1. Ni2InSn3 (P-4m2): DFT-r2SCAN D_calc 8.234 g/cm3, avg. NN distance rNN 2.676 Å
2. KLaTi2O6 (Amm2): DFT-PBEsol D_calc 5.208 g/cm3, avg. NN distance rNN 2.085 Å, lattice parameter a 7.804 Å, b lattice parameter 5.496 Å, c-axis lattice parameter 5.496 Å, average of the 6 shortest interatomic distances from the Ti site 1.954 Å
3. K2LiCrH6 (P-3m1, no. 164): DFT-PBEsol D_calc 1.738 g/cm3, avg. NN distance rNN 1.976 Å, lattice parameter a 5.657 Å, c-axis lattice parameter 4.935 Å, average of the 18 shortest interatomic distances from the K site 3.151 Å
4. CaWMnP2 (I-4m2, no. 119): DFT-PBEsol D_calc 7.001 g/cm3, avg. NN distance rNN 2.509 Å, lattice parameter a 3.922 Å, c-axis lattice parameter 10.51 Å, average of the 4 shortest interatomic distances from the W site 2.371 Å
5. TmZnSn (P63/mmc, no. 194): DFT-PBEsol D_calc 8.940 g/cm3, avg. NN distance rNN 2.845 Å, lattice parameter a 4.617 Å, c-axis lattice parameter 7.106 Å, average of the 3 shortest interatomic distances from the Sn site 2.665 Å
6. PbZn3Se3Te (Imm2, no. 44): DFT-HSE06 D_calc 5.818 g/cm3, avg. NN distance rNN 2.547 Å, lattice parameter a 8.241 Å, b lattice parameter 9.415 Å, c-axis lattice parameter 11.30 Å, average of the 4 shortest interatomic distances from the Pb site 2.919 Å
7. PdNiCu3 (C2/c, no. 15): DFT-r2SCAN D_calc 9.868 g/cm3, avg. NN distance rNN 2.522 Å, lattice parameter a 4.453 Å, b lattice parameter 12.79 Å, c-axis lattice parameter 4.459 Å, angle β between the conventional lattice vectors a and c 109.5 degrees
8. CdIn8 (I4/mmm, no. 139): DFT-PBEsol D_calc 7.686 g/cm3, avg. NN distance rNN 3.229 Å, lattice parameter a 9.926 Å, c-axis lattice parameter 4.521 Å, average of the 12 shortest interatomic distances from the Cd site 3.240 Å
9. CePt2Al3 (P6/mmm, no. 191): DFT-PBEsol D_calc 9.624 g/cm3, avg. NN distance rNN 2.693 Å, lattice parameter a 5.395 Å, c-axis lattice parameter 4.184 Å, average of the 6 shortest interatomic distances from the Pt site 2.608 Å
10. Pb2UP2O10 (C2/m, no. 12): DFT-r2SCAN D_calc 6.019 g/cm3, avg. NN distance rNN 1.703 Å, lattice parameter a 11.84 Å, b lattice parameter 5.387 Å, c-axis lattice parameter 7.827 Å, angle β between the conventional lattice vectors a and c 104.9 degrees [lab value: Pb2UP2O10 (P-1): density = 6.29 g/cm³ (anhydrous parsonite)]
11. BaZrPI (R3m, no. 160): DFT-r2SCAN D_calc 5.439 g/cm3, avg. NN distance rNN 2.880 Å, lattice parameter a 4.139 Å, c-axis lattice parameter 23.85 Å, average of the 3 shortest interatomic distances from the Ba site 3.086 Å
12. NbSn4 (I-42m, no. 121): DFT-PBEsol D_calc 7.709 g/cm3, avg. NN distance rNN 2.792 Å, lattice parameter a 5.897 Å, c-axis lattice parameter 7.032 Å, average of the 8 shortest interatomic distances from the Nb site 2.825 Å